{"compound": "In3Mg2Pd2", "space_group": "C2/m", "system": "(1 0 0)-oriented surface, 9.1 Å thin film", "method": "SevenNet-l3i5 (machine-learned potential)", "surface energy σ [J m⁻²]": 0.64}
{"compound": "AlGa2Hf2", "space_group": "Fdd2", "system": "(1 0 0)-oriented surface, 7.0 Å thin film", "method": "BLYP", "WF [eV]": 3.43}